Calculated properties

Task: estimate the PBE result for Ga<sub>3</sub>AsP<sub>2</sub> (space group P4mm).
Answer: density of states within about 0.4 eV of the Fermi energy 0.359 states/eV per atom

Q: What does PBEsol give for Zr substituting for W (site 4 of 4) in W3Mo (space group Cmmm) (8.33% Zr)?
A: The lattice constant a is 3.162 Å, the cell parameter along the b axis is 4.488 Å, the cell parameter along the c axis is 17.90 Å, the average nearest-neighbor distance at the 8-coordinate dopant site is 2.784 Å and the per-atom volume change ΔV/V<sub>0</sub> is 1.576 %.

Q: What does rev-vdW-DF2 give for Hf<sub>2</sub>ZrTi<sub>2</sub>S<sub>10</sub> (space group C2) (remark: doubtful: the gap is so narrow that the bands may be inverted)?
A: The CBM effective mass is 0.57 m0.

Task: estimate the PBEsol result for the (1 0 0) facet of tantalum diarsenide (TaAs<sub>2</sub>) (space group C2/m) (8.1 Å thick).
Answer: E<sub>surf</sub> 1.69 J/m²

Q: What does LDA give for K<sub>4</sub>ZnP<sub>2</sub>(11-20) surface (space group R-3m) (8.5 Å thick)?
A: The calculated electronic band gap is 0.18 eV.

Task: estimate the PBE result for the (0001) facet of yttrium oxide (Y<sub>2</sub>O<sub>3</sub>) (space group R-3c) (15.2 Å thick).
Answer: mean nearest-neighbour distance 2.198 Å, film thickness (nucleus to nucleus) 13.78 Å and shortest nearest-neighbor distance 2.068 Å

Q: What does PBE give for the (0 0 1) facet of sodium lanthanum oxide (NaLaO<sub>2</sub>) (space group I4<sub>1</sub>/amd) (11.4 Å thick)?
A: The calculated electronic band gap is 2.26 eV.

Task: estimate the rev-vdW-DF2 result for neutral V<sub>B</sub> (site 2 of 2) in boron nitride (BN) (space group P-6m2) (36-atom simulation cell) (remark: doubtful: the moment doesn't fit the electron count, so bands are partly filled on this k-mesh).
Answer: total spin magnetic moment of the cell 1.762 μ_B and maximum local spin moment 0.345 μ_B

Task: estimate the PBE result for neutral V<sub>Sn</sub> in KRbSn<sub>2</sub>O<sub>3</sub> (space group R-3m) (28-atom simulation cell) (remark: doubtful: the moment doesn't fit the electron count, so bands are partly filled on this k-mesh).
Answer: total spin magnetic moment of the cell 1.033 μ_B and maximum local spin moment 0.061 μ_B

Task: estimate the MACE-MPA-0 (machine-learned potential) result for Ga<sub>3</sub>As<sub>2</sub>Sb(11-20) surface (space group P3m1) (4.1 Å thick).
Answer: E<sub>surf</sub> 0.43 J/m²

Task: estimate the PBEsol result for Zn<sub>Ga</sub> (6-fold site) in inverse spinel magnesium gallate (space group Imma) (substitution level 1/8).
Answer: total spin magnetic moment of the cell 0.999 μ_B and maximum local spin moment 0.140 μ_B

Task: estimate the PBEsol result for WSiC<sub>2</sub>(11-20) surface (space group P3m1) (7.7 Å thick).
Answer: density of states within about 0.2 eV of the Fermi energy 0.349 states/eV per atom

Q: What does PBE give for Cl<sub>S</sub> in copper(I) sulfide (Cu<sub>2</sub>S) (space group I4<sub>1</sub>/amd) (biaxial ε<sub>∥</sub> = +0.75% on (001), doping level 1/8)?
A: The density of states within about 0.4 eV of the Fermi energy is 0.137 states/eV per atom.

Q: What does PET-OMAD-S (machine-learned potential) give for Cu<sub>2</sub>Al<sub>3</sub>(0001) surface (space group P-3m1) (15.2 Å thick)?
A: The E<sub>surf</sub> is 1.18 J/m².

Q: What does PBE+D3(BJ) give for a free-standing 2D crystal of Bi<sub>2</sub>InSbTe<sub>6</sub> (space group Cm) (2-layer-thick film)?
A: The cleavage energy E<sub>cl</sub> is 0.46 J/m².

Task: estimate the WC result for Ag substituting for Au in LaAu2Si2 (space group I4/mmm) (1 in 10).
Answer: density of states within about 0.4 eV of the Fermi energy 0.279 states/eV per atom